nickel silicide (NiSi) (Pnma, orthorhombic), Cr<sub>Ni</sub> | GGA-PBEsol (remark: not checked against measurements; it's magnetic in only some functionals) | formation energy above that of the most favorable Cr site, at the Ni-rich extreme where the formation energy of a native defect falls to zero: 0.28 eV | formation energy above that of the most favorable Cr site, at the Si-rich extreme where the formation energy of a native defect falls to zero: 0.00 eV | formation energy relative to the most stable Cr site, at the midpoint of the chemical potential range: 0.00 eV